Calculated properties

Zr4ZnGa (P4/mcc) / GGA-PBEsol / volume 19.5 Å³/atom
TaWS2Se2, Br_{Se} (next to 1 Ta and 2 W) in a sheet, 1-in-12 replacement / HSE06 hybrid DFT (remark: doubtful: it includes the strain energy of another functional's geometry) / substitution energy -0.03 eV
AgCu (R-3m), (11-20) facet, 4.1 Å slab / GGA-PBEsol / work function 4.41 eV
SnSi5C2Ge4 (P1), Sn_{Ge}^{×} (site 2 of 4), 24-site supercell, all Δμ = 0 relative to the elemental phases / DFT-LDA (remark: doubtful: it includes the strain energy of another functional's geometry) / formation energy 0.55 eV
InAlSe2 (C2/m) / r2SCAN meta-GGA / density 4.247 g/cm³ / mean distance to the nearest neighbour 2.500 Å / lattice constant a 11.15 Å / lattice constant b 5.997 Å / lattice constant c 7.021 Å / β of the conventional cell 93.09 °
In3AlGa2P6 (Cm) / GFN1-xTB (tight binding) / volume 23.9 Å³/atom
BaSrCu2Ge6 (Amm2) / MACE-MPA-0 (machine-learned potential) / volume 21.4 Å³/atom
BaPd2SnSb (P21/m) / PBEsol+DMFT / largest lasting moment of a d shell in the paramagnet 0.021 μB / largest instantaneous moment of a d shell 0.664 μB / mass enhancement of the quasiparticles 1.012
half-Heusler ZrIrAs, (110) facet, 17.2 Å slab / mTASK / electron affinity 3.10 eV
Ag7Cu3 (R-3m), Va_{Cu}^{×} (12-fold site), in the copper-rich limit, using a cell of 40 atoms / r2SCAN+D3(BJ)-ATM / formation energy 0.90 eV
InPd4Sb3 (Imm2) / MACE-MPA-0 (machine-learned potential) / formation energy -0.46 eV/atom
NiCu2Zn3 (P-3m1) / BEEF-vdW / calculated band gap 0.00 eV
Cu2HgO4 (I41/amd) / r2SCANh / calculated widest gap near the Fermi level 1.611 eV / calculated gap between filled and empty levels 1.611 eV
TiWP2 (P-3m1), (11-20) surface, 11.2 Å film / r2SCAN meta-GGA / mean distance to the nearest neighbour 2.412 Å / distance between the film's outermost nuclei 10.03 Å / shortest distance between two atoms 2.301 Å
spinel Ni2GeO4, Cr_{Ge}, 1-in-4 replacement / r2SCAN meta-GGA / net spin moment of the cell 18 μB
Ga3Al3PSb5 (Pmm2), Te substituting for Sb (site 4 of 5), 1 in 10 / HSE06 hybrid DFT / calculated widest gap near the Fermi level 1.012 eV / calculated gap between filled and empty levels 0.000 eV
ZrPd6Au2 (C2/m), (100) facet, 8.4 Å slab / EAM (force field) / surface energy 1.54 J/m2
SiGe (P4122) / DFT-LDA / calculated widest gap near the Fermi level 0.340 eV / calculated gap between filled and empty levels 0.340 eV; vs experimental value: Si0.5Ge0.5 (alloy, amorphous): optical gap 1.43 eV (film, hydrogenated a-Si,Ge:H, about 50 at.% Ge, magnetron sputtered, Tauc plot)
Mg4SnSe2STe2 (Pm) / HSE03 / calculated band gap 0.84 eV
Hf3ZnGa3 (C2/m), Cd_{Ga} (next to 1 Ga, 5 Hf and 3 Zn), 1-in-18 replacement / r2SCAN meta-GGA / density of states within about 0.4 eV of the Fermi level 0.463 states/eV per atom
Sr4RhAg (C2/c), (010) surface, 14.4 Å film / optB88-vdW (remark: doubtful: it includes the strain energy of another functional's geometry) / surface energy 0.59 J/m2
MnFe3Al2B4 (Cm) / PBEsol+DMFT / calculated band gap 0.00 eV
SrZrPd2 (P4/mmm) / GGA-PBEsol / volume 21.4 Å³/atom
SnGeSe4 (P1) / r2SCAN0 / calculated band gap 3.14 eV